Simulation summary

AuAg7 (P-1) was studied in DFT (r2SCAN), where its lattice constant a equals 2.917 Å, its lattice constant b equals 5.029 Å, its lattice constant c equals 10.02 Å, its density equals 11.42 g/cm³, its mean distance to the nearest neighbour equals 2.892 Å and its mean distance from Au to its 12 nearest neighbours equals 2.905 Å. PdAu (Pmma) was studied in DFT (r2SCAN), where its lattice constant a equals 4.708 Å, its lattice constant b equals 2.845 Å and its lattice constant c equals 4.846 Å. Experimentally, W2C (P-31m) has a = 5.185, c = 4.723 Å (ε-Fe2N type, powder, sintered at 1920 K, composition about WC0.43-0.45, neutron diffraction). Experimentally, W2C (phase not stated) has a density of 17.3 g/cm³. Within DFT (r2SCAN), tungsten semicarbide (P-31m) is found to have a lattice constant a of 5.226 Å, a lattice constant c of 4.745 Å, a density of 16.85 g/cm³, a mean distance to the nearest neighbour of 2.100 Å and a shortest distance between two atoms of 2.095 Å. Lu2KCsP2O (I4mm) was studied in hybrid DFT (HSE06), where its lattice constant a equals 6.409 Å, its lattice constant b equals 6.410 Å, its lattice constant c equals 18.11 Å, its density equals 5.356 g/cm³, its mean distance to the nearest neighbour equals 2.710 Å and its mean distance from Cs to its 14 nearest neighbours equals 3.910 Å. Within DFT (r2SCAN), Ir_Co (next to 4 Al and 4 Co) in AlCo3 (Fm-3m) (substitution level 1/24) is found to have a lattice constant a of 5.682 Å, a mean distance from the doped site to its 8 nearest neighbours of 2.523 Å and a change in volume per atom of 1.418 %. IrRb3O4 (I4/mmm) was studied in DFT (r2SCAN), where its lattice constant a equals 6.542 Å and its lattice constant c equals 7.412 Å. Within DFT (r2SCAN), ZnPdLa (P31m) is found to have a lattice constant a of 7.477 Å and a lattice constant c of 4.050 Å. Within hybrid DFT (HSE06), AgRbI2 (I-4m2) is found to have a lattice constant a of 4.578 Å and a lattice constant c of 15.33 Å. Al_Pt in Cu2PtRh (Cm) (substitution level 1/9) was studied in DFT (r2SCAN), where its lattice constant a equals 4.626 Å, its lattice constant b equals 2.671 Å, its lattice constant c equals 8.687 Å, its mean distance from the doped site to its 12 nearest neighbours equals 2.646 Å and its change in volume per atom equals -0.481 %. Pd_Ni (site 2 of 3) in Ni5Fe3 (Cmmm) (substitution level 1/20) was studied in DFT (PBEsol), where its lattice constant a equals 7.033 Å, its lattice constant b equals 7.060 Å, its lattice constant c equals 3.501 Å, its mean distance from the doped site to its 12 nearest neighbours equals 2.533 Å and its change in volume per atom equals 1.467 %. Within DFT (r2SCAN), Ba4AsSe2 (P21/m) is found to have a lattice constant a of 4.645 Å, a lattice constant b of 15.45 Å and a lattice constant c of 8.006 Å. S_Te (3-fold site) in alpha-bismuth(III) telluride (substitution level 1/21) was studied in r²SCAN+D3(BJ), where its lattice constant a equals 4.374 Å and its mean distance from the doped site to its 3 nearest neighbours equals 2.759 Å.